## amorphous Si3N4 with surface densities of 4.3 NH2 and 4.3 NH per nm², reaction [CHO2]* + Ru(EtCp)2 → EtCp* + [CHO2]Ru(EtCp) (Ru(EtCp)2 = bis(ethylcyclopentadienyl)ruthenium) at a full inhibitor layer of HCOOH (bound by HCOOH + NH2* → CHO2* + NH3; 4.3 per nm²), less one molecule per cell,, cell footprint 1.16 nm²
r²SCAN+rVV10 results
remark: not checked against measurements; its edge-sharing tetrahedra may be unusually reactive; one patch of a glass that a learned potential made; the slab has a lower form
ΔE, separated reactants → adsorbed products: 2.18 eV
ΔE_rxn (separated reactants → separated products): 2.79 eV

## conversion of the ring substituent C(CH2)(CH3) to C(CH)(CH3) in adsorbed cyclo[C(C(CH2)(CH3))CHCHC(CH3)CHCH], with release of H* onto Ru(0001)
RPBE//rev-vdW-DF2 results
remark: not checked against measurements
reaction energy for separately adsorbed reactants and products: -0.19 eV

## reaction MoO2(CH3C(O)CHC(CH2)O)(acac)* → MoO2(acac)* + CH3C(O)CHC(CH2)O* on Mo(321), acac: acetylacetonate
r²SCAN+rVV10//rev-vdW-DF2 results
remark: this method puts whole depositions too far uphill
reaction energy for separately adsorbed reactants and products: -1.22 eV

## rearrangement of Ti(NH3)Cl3* into Ti(HCl)(NH2)Cl2* on the N/Ti termination of TiN(100)
RPBE//rev-vdW-DF2 results
remark: this method puts whole depositions too far uphill
reaction energy for separately adsorbed reactants and products: 1.31 eV

## bond scission in adsorbed SiFI2 yielding SiI2* + F* on the Si/Ti-terminated (131) plane of the C54 polymorph of TiSi2 (Miller indices for a < b < c)
r²SCAN+rVV10//rev-vdW-DF2 results
remark: not checked against measurements
reaction energy for separately adsorbed reactants and products: -0.05 eV

## the reaction SiH3N(CH3)2* → SiH2N(CH3)2* + H* on Si-terminated PtSi(011) (axes b < a < c)
RPBE//rev-vdW-DF2 results
remark: not checked against measurements
reaction energy for separately adsorbed reactants and products: -1.04 eV

## the reaction CO* → C* + O* on Mo/Si-terminated tetragonal MoSi2(110)
r²SCAN+rVV10//rev-vdW-DF2 results
remark: not checked against measurements
reaction energy for separately adsorbed reactants and products: -0.55 eV

## reaction Ru(tmm)* → Ru* + tmm* on Ru/Si-terminated CsCl-type RuSi(110), tmm: trimethylenemethane
optB88-vdW//rev-vdW-DF2 results
remark: this method puts whole depositions too far uphill
reaction energy for separately adsorbed reactants and products: 0.77 eV

## reaction cyclo[C(CF3)CHC(CF3)OSiO]* → SiOC(CF3)(CHC(CF3)(O))* on Rh(111)
optB88-vdW//rev-vdW-DF2 results
remark: not checked against measurements
reaction energy for separately adsorbed reactants and products: 0.13 eV

## a-SiO2 (4.1 OH/nm²), reaction [C4H10O2Si]H* + Ru(EtCp)2 → [C4H10O2Si]Ru(EtCp)* + EtCpH (Ru(EtCp)2 = bis(ethylcyclopentadienyl)ruthenium) at a full inhibitor layer of butyltrihydroxysilane (bound by Si(nBu)(OH)3 + H* → SiC4H11O2* + H2O; 2.8 per nm²), less one molecule per cell,, cell footprint 1.45 nm²
rev-vdW-DF2//r²SCAN+rVV10 results
remark: not checked against measurements; one patch of a glass that a learned potential made; the separated products may be too high; the slab has a lower form
ΔE_rxn (separated reactants → separated products): 1.84 eV

## the reaction Mo((CH3)3CN)2(N(CH3)2)N* + H* → Mo((CH3)3CN)2N* + HN(CH3)2* on Mo/N-terminated β-Mo2N(001)
rev-vdW-DF2 results
remark: this method puts whole depositions too far uphill; the program warned about an electronic state
reaction energy for separately adsorbed reactants and products: 0.47 eV

## the reaction CH2CHCH* → CHCHCH* + H* on Si-terminated MnP-type RhSi(011) (axes b < a < c)
optB88-vdW//rev-vdW-DF2 results
remark: not checked against measurements
reaction energy for separately adsorbed reactants and products: 0.19 eV

## Al(C2H5)F2(ads) → Al(C2H5)F(ads) + F(ads) on Al-terminated Al3Ta(110)
r²SCAN+rVV10//rev-vdW-DF2 results
remark: this method puts whole depositions too far uphill
reaction energy for separately adsorbed reactants and products: 0.81 eV

## the reaction SiHI3* → SiI3* + H* on Si-terminated TaSi2(10-12)
optB88-vdW//rev-vdW-DF2 results
remark: not checked against measurements
reaction energy for separately adsorbed reactants and products: -1.07 eV

## PO* dissociation to O* and P* on the Ir(211) surface
RPBE//rev-vdW-DF2 results
remark: not checked against measurements
reaction energy for separately adsorbed reactants and products: -0.31 eV

## surface step Si2H6* + Br* → SiH3SiH2* + HBr* on the (110) face of tungsten
RPBE//rev-vdW-DF2 results
remark: not checked against measurements; an adsorbate has partly split
reaction energy for separately adsorbed reactants and products: 2.04 eV

## fluorosilicate glass (SiOF) with 7% F (modelled as Si36F8O68), reaction Si-O + H2 → Si-H + H-O of one molecule with one Si-O bond, lowest found in a search over such bonds
r²SCAN+rVV10 results
remark: this method missed its lab check on reaction energies; the glass is a bond-switching model
ΔrE relative to the infinitely separated molecule and glass, negative if exoergic: 0.74 eV

## Al(CH3)Cl2* dissociation into AlCl2* and CH3* on the Al/Rh-terminated RhAl(110) surface
r²SCAN+rVV10//rev-vdW-DF2 results
remark: this method puts whole depositions too far uphill
reaction energy for separately adsorbed reactants and products: 0.04 eV

## CoCl2* + Al* → AlCl* + CoCl* on the Al/Co-terminated CoAl(110) surface
rev-vdW-DF2 results
remark: this method puts whole depositions too far uphill; the program warned about an electronic state
reaction energy for separately adsorbed reactants and products: -1.04 eV

## the reaction Al(CH3)2* → Al(CH3)* + CH3* on Cu(111)
optB88-vdW//rev-vdW-DF2 results
remark: this method puts whole depositions too far uphill
reaction energy for separately adsorbed reactants and products: 0.38 eV

## CH2CHCH(ads) → CHCHCH(ads) + H(ads) on Si-terminated NiSi2(111)
RPBE//rev-vdW-DF2 results
remark: not checked against measurements
reaction energy for separately adsorbed reactants and products: 0.43 eV

## borophosphosilicate glass (Si28B6P4O75, B:P:Si = 3:2:14), reaction Si-O + HF → Si-F + H-O of one molecule with one Si-O bond, single 1.6 Å bond picked for low TS energy, attacked Si 4-fold coordinated by O, leaving O 2-fold coordinated by Si, bond angle at that O 138°
r²SCAN on r²SCAN+rVV10 geometries results
remark: the same calculation in r2SCAN+rVV10 missed its lab check on reaction energies; the glass is a bond-switching model
ΔrE relative to the infinitely separated molecule and glass, negative if exoergic: -0.19 eV

## the reaction NH* → H* + N* on Si-terminated CoSi2(111)
RPBE//rev-vdW-DF2 results
remark: not checked against measurements; the surface itself rearranges
reaction energy for separately adsorbed reactants and products: 0.84 eV